First-principles data

Task: estimate the scalar-relativistic r2SCAN result for an isolated pair of neutral Zn and Pd atoms (lowest electronic state found, relative to the separate atoms) (remark: not checked against measurements).
Answer: interaction energy (0.3 Å apart) 8662.9 eV, interaction energy (0.35 Å apart) 5810.4 eV, interaction energy (0.4 Å apart) 4033.0 eV, interaction energy (0.45 Å apart) 2906.2 eV, interaction energy (0.5 Å apart) 2103.1 eV and interaction energy (0.6 Å apart) 1096.7 eV

Task: estimate the HSE06 on r2SCAN geometries result for an O atom (bonded to 1 Ga and 2 Zn; to 1 In, 1 Ga and 1 Zn without the defect; 3.57 Å from the defect) at interstitial H (charge +1; as a hydroxyl; nearest metals In at 2.5 Å, Zn at 2.5 Å, Zn at 2.5 Å, Zn at 2.7 Å and In at 2.8 Å) in amorphous In-Ga-Zn-O (In:Ga:Zn = 1:1:4) (remark: such values missed their lab check; a learned potential made the glass; includes a lasting rearrangement of the glass).
Answer: quadrupole coupling C_Q of ¹⁷O 4.10 MHz

Q: What does transition-state theory on r2SCAN+rVV10 give for the reaction Mo(CO)6 → Mo(CO)5* + CO at a full inhibitor layer of HCOOH (bound by HCOOH + NH2* → CHO2* + NH3; 4.3 per nm²) on amorphous Si3N4 with 4.3 NH2 and 4.3 NH per nm² (1.16 nm² cell, gas at 10 Pa) (remark: not checked against measurements; an unconfirmed saddle; its edge-sharing tetrahedra may be unusually reactive; one patch of a glass that a learned potential made; the slab has a lower form; with estimated vibrations)?
A: The log10 of the prefactor of the reaction from the adsorbed state in s⁻¹ (250 °C) is 12.5 and the log10 of the rate constant of the reaction from the adsorbed state in s⁻¹ (250 °C) is -0.4.

Task: estimate the a mean-field microkinetic model on r2SCAN+rVV10//rev-vdW-DF2 (worse than guessing on published processes) result for thermal ALD cycle Rh(CH2CHCH2)(CO)2/purge/O2/purge/CH3OH/purge for Rh growth on Rh(111) (doses: 10 Pa for 2 s then 100 Pa for 10 s then 100 Pa for 10 s, with 5 s purges) (remark: this model missed its lab check; the model has no sink for the precursor's carbon, so any that stays limits growth; the slab's lower magnetic state isn't used; no growth of Rh, with solid C favoured; that may be false, as this functional puts deposition too far uphill).
Answer: net Rh growth per cycle (100 °C) 0.00 atoms/nm²

Q: What does rev-vdW-DF2 with HSE06 band edges give for Zr on the Ga site in GaP (with the pure elements as reservoirs) (remark: not checked against measurements)?
A: The formation energy with Fermi level in mid gap is 0.85 eV and the most stable charge with Fermi level in mid gap is 1 e.

Q: What does ωB97M-V//ωB97X-D3(BJ) give for the gas-phase dissociation Zn(OiPr)⁺ → Zn + OiPr⁺ (rearranged) (remark: not checked against measurements; the ion is at best metastable)?
A: The dissociation energy at 0 K is -1.31 eV.

Task: estimate the PBE0-D3(BJ)//ωB97X-D3(BJ) result for the gas-phase reaction between TiF4 and SiCl2 yielding the insertion product Ti(SiCl2F)F3 (remark: the same calculation in ωB97M-V missed its lab check on transition metals' reaction enthalpies).
Answer: reaction enthalpy at 298 K -90.1 kJ/mol

Task: estimate the DFT-PBEsol result for rutile TiO2 with 1 Si for Ti in 8 formula units ((110) film clamped to the lattice of RuO2, space group P1, the ideal rutile cell's axes a ≤ b, single domain at 0 K and fixed strain) (remark: the same calculation in r2SCAN+rVV10 missed its lab check; a very soft mode makes the permittivity uncertain normal to the film; for one orientation of the dopants; the cell is polar, so this may be a frozen ferroelectric's response; undoped rutile TiO2 comes out much too soft).
Answer: lowest principal static permittivity 81.1, middle principal static permittivity 167 and highest principal static permittivity 266

Task: estimate the ωB97M-V//ωB97X-D3(BJ) result for gaseous In(CH2Ph)Cl (name: (benzyl)chloroindium) (remark: not checked against measurements).
Answer: adiabatic electron affinity 2.42 eV

Task: estimate the optB88-vdW//rev-vdW-DF2 result for Zn adatom layer on the (111) face of iridium (1.03 nm² cell) (remark: not checked against measurements; lies above a mixture of thinner and denser layers in rev-vdW-DF2).
Answer: mean adsorption energy per adsorbate (negative if bound) (3.9 per nm²) -1.70 eV, mean adsorption energy per adsorbate (negative if bound) (5.8 per nm²) -1.75 eV, mean adsorption energy per adsorbate (negative if bound) (7.8 per nm²) -1.75 eV, mean adsorption energy per adsorbate (negative if bound) (9.7 per nm²) -1.78 eV, mean adsorption energy per adsorbate (negative if bound) (11.6 per nm²) -1.78 eV and mean adsorption energy per adsorbate (negative if bound) (13.6 per nm²) -1.81 eV

Task: estimate the RPBE//r2SCAN+rVV10 result for the reconstructed clean β-Ga2O3(010) surface after replacement of 2.9 O atoms per nm² with 2 Br each (1.37 nm² cell) (remark: a rebuilt layer, which a real surface needn't reach).
Answer: shift of the vacuum level from the unmodified surface (against the potential deep in the slab) -0.22 eV

Task: estimate the HSE06+rVV10 on r2SCAN+rVV10 geometries result for one Ag atom on free-standing monolayer 1T-HfS2 with two S vacancies, one in each face and as close as they can be (remark: the same calculation in r2SCAN+rVV10 missed its lab check).
Answer: binding energy (at its deepest site, against the free atom, positive if bound) 2.94 eV, energy relative to the free atom (at the transition state for passing through) -1.31 eV, energy relative to an adatom on the pristine sheet (at its deepest site) -1.61 eV and energy relative to an adatom on the pristine sheet (at the transition state for passing through) 0.03 eV

Q: What does PBE0-D3(BJ)//ωB97X-D3(BJ) give for the gas-phase reaction CoCp(CO)2 + Si(OH)(NH2)3 → Co(OSi(NH2)3)(CO)2 + CpH (second reactant: a molecular model of a silanol on nitride; surface modeled: silicon nitride) (remark: not checked against measurements; the saddle lies below the separated products; another of the model's groups binds in the highest saddle, which may lie too low)?
A: The activation enthalpy at 298 K (from separated reactants, triplet path) is 73.4 kJ/mol.

Task: estimate the transition-state theory on CCSD(T)//PBE0-D3(BJ) result for the gas-phase reaction Ag(NMe2) → AgH + MeN=CH2 (remark: not checked against measurements).
Answer: log10 of the high-pressure rate constant in s⁻¹ (200 °C) -3.5, log10 of the high-pressure rate constant in s⁻¹ (300 °C) -0.5 and log10 of the high-pressure rate constant in s⁻¹ (400 °C) 1.6

Q: What does optB88-vdW//rev-vdW-DF2 give for SiBrCl2 adsorbed on Si-terminated TiSi(210) (axes b < c < a) (remark: the same calculation in rev-vdW-DF2 missed its lab check)?
A: The formation energy (against HCl(g), SiH4(g), HBr(g) and H2(g)) is -4.19 eV.

Task: estimate the optB88-vdW//rev-vdW-DF2 result for Ni(CH2CHCH)Cp adsorbed on Ni/Si-terminated NiSi(111) (remark: the same calculation in rev-vdW-DF2 missed its lab check).
Answer: formation energy (against Ni(s), CH4(g) and H2(g)) 6.85 eV